DFT results

Task: estimate the r2SCAN meta-GGA result for a threefold-coordinated Si atom with one dangling bond and three O neighbours, near the interface between SiO2 and Si0.75Ge0.25(001) strained to the Si lattice (3.6 Å into the amorphous SiO2 from interface 2, total charge 0, reaction: Si-H + NH3 → Si-NH2 + H2) (remark: one path at one site in one model; not checked against measurements).
Answer: ETS − [E(neutral passivated site) + E(NH3, gas)] 1.39 eV